Simulation summary

r2SCAN+rVV10 predicts that the band of the symmetric Si-C stretch of CH3 bonded to Si (mixed with the motion of the slab's own bonds; one mode per cell) at the reacting site after the step SiMe3(NMe2) → SiMe3* + NMe2* on bare α-quartz SiO2(0001), closed by siloxane bridges (1.4 nm² cell) (remark: not checked against measurements; the product may have lower forms; less sure, as it couples to atoms that were held) has an integrated IR absorption intensity per cell, polarised along the surface normal of 7.4 km/mol.